Simulation summary

Ru(CH2CHCHCH2)(CO)2* dissociation into Ru(CO)2* and CH2CHCHCH2* on Ru(0001) by rev-vdW-DF2 (remark: the saddle has no imaginary mode on a rigid slab) => breaking Ru-C bond distance at the TS 3.73 Å, Q_ads^TS (Bader, net) -1.08 e, ZPVE correction to the forward barrier height -0.09 eV
oxygen vacancy near the a-SiO2/a-InGaZnO4 interface (model 2), mixed Si/Zn coordination (1 Si, 2 Zn), 0.5 Å inside a-SiO2 from interface 2 by TASK (remark: one site in one model; includes a wider rearrangement of the stack; not converged with the cell's size; the same calculation in HSE06 missed its lab check) => effective Hubbard correlation energy U of the defect at charge +1 -1.93 eV
cubic yttrium oxide, vacancy-mediated B diffusion on the Y sublattice, path: the lowest for long-range travel, charge -3 by r²SCAN (remark: a rival form or path lies close; not checked against measurements) => ΔP_min, lowest principal value of the transition-state elastic dipole tensor less the orientational average of the ground-state one (P > 0 for expansion) -11.8 eV, middle eigenvalue of ΔP = P_saddle − ⟨P_ground state⟩, with ⟨ ⟩ the average over orientations (positive for lattice expansion) 2.9 eV, max. principal value of the migration dipole tensor, transition state minus orientational average of the ground state (> 0 for expansion) 20.7 eV
HfO2 on Al2O3 (both amorphous), O atom (bonded to 3 Hf at 2.03 to 2.12 Å; 2.8 Å from the defect's centre; 5.8 Å into the amorphous HfO2 from the interface) at interstitial H (charge -1; 4.2 Å into the amorphous HfO2 from the interface) in a stack by r²SCAN ΔSCF on HSE06 geometries (remark: atoms' shifts narrowly missed their lab check; one small model of the interface; includes a wider rearrangement of the stack) => O 1s core-level shift relative to the same atom in the defect-free structure -0.12 eV
gaseous Ru(O2CH)3⁺, triplet, cation of: tris(formato)ruthenium by PBE0-D3(BJ)//ωB97X-D3(BJ) => E(singlet) − E(triplet) 0.33 eV
HfO2-on-SiO2 dielectric stack on the (001) surface of silicon, Si atom (bonded to 3 O at 1.62 to 1.67 Å and 1 Si at 2.51 Å; 1.4 Å from the defect's centre; 2.4 Å into the amorphous SiO2 from the Si/SiO2 interface at the channel's upper face) at an O vacancy (charge 0; 2.2 Å into the amorphous SiO2 from the Si/SiO2 interface at the channel's upper face) in a stack by PBEsol ΔSCF on HSE06 geometries (remark: atoms' shifts narrowly missed their lab check; one small model of the interface; the frozen core made Si's shifts 12% too large in test molecules) => Si 2p core-level shift relative to the same atom in the defect-free structure -0.65 eV, initial-state contribution to the Si 2p core-level shift relative to the same atom without the defect -0.09 eV, final-state component of the Si 2p CLS vs. the same atom in the defect-free cell -0.56 eV
amorphous ternary oxide containing indium and zinc in a mole ratio of 1 to 2, O atom (bonded to 2 In and 2 Zn; 3.26 Å from the defect) at interstitial H (charge +1; as a hydroxyl; nearest metals Zn at 2.3 Å, In at 2.6 Å, In at 2.8 Å, In at 2.9 Å and Zn at 3.2 Å) by r²SCAN (remark: such values missed their lab check; a learned potential made the glass; the sign means little, as η is near 1) => oxygen-17 quadrupolar coupling C_Q -1.75 MHz, asymmetry parameter η of the electric field gradient tensor 0.94
SiMe3(NMe2) adsorbed on bare TiN(111), ending in Ti, associative (non-dissociative) adsorption at 1.08 nm⁻² by r²SCAN+rVV10 (remark: the slab's magnetism is unchecked; the slab's magnetism is probably much exaggerated; at best metastable, as a reacted form is lower in r2SCAN+rVV10) => slab deformation energy 0.12 eV, adsorbate distortion energy 0.40 eV, adsorbate-slab interaction energy, excluding deformation energies -1.64 eV, adsorption energy contribution from nonlocal vdW correlation -0.67 eV
the transition state of the gas-phase reaction SiCl3(CH2CH2CH3) + cyclo[CH2SiH2CH2SiH2] → SiCl2(CH2CH2CH3)(CH2SiH2CH2SiH2Cl), singlet path; second reactant: a molecular model of a carbosilane ring of two Si; surface modeled: a low-k organosilicate by ωB97X-D3(BJ) => imaginary-mode wavenumber (magnitude) 83 cm-1, Cl–Si bond length (additional bond between the reactants) 2.93 Å, Mayer bond order for the additional inter-reactant Cl-Si bond 0.19, Hirshfeld partial charge summed over the first reactant's atoms -0.27 e
the aqueous cleavage of the Si-N bond of Si(CH3)3-NHSiH3 (a cluster model of SiCN) by HF with H3O⁺, 3 further explicit waters, etchant at 1 mol/L, its parts already together, direct path with no adduct by ωB97M-V/C-PCM//B3LYP-D4 (remark: this method missed its lab check) => G(reactant complex) − G(separated reactants) at 25 °C -13.2 kJ mol⁻¹, free energy of activation (ΔG‡) measured from the separate reactants for Si-N bond rupture accompanied by Si-F bond formation and hydrogen transfer at 25 °C 24.2 kJ mol⁻¹, ΔG(separated reactants → product complex) at 25 °C -72.0 kJ mol⁻¹
gaseous dicobalt octacarbonyl (Co2(CO)8), C atom (bonded to O and 2 Co; one of 8 alike), isolated molecule by HSE06 ΔSCF on r²SCAN+rVV10 geometries => binding energy Eb of the carbon 1s level with respect to the vacuum level on a scale anchored to one measured peak 293.36 eV, ΔEB(C 1s) relative to C bound to 4 H in CH4(g) 2.52 eV
single Au atom on freestanding pristine graphene, as adsorbed, periodic sheet model with 72 atoms by r²SCAN+rVV10 => electron work function at the surface on the atom's side 4.62 eV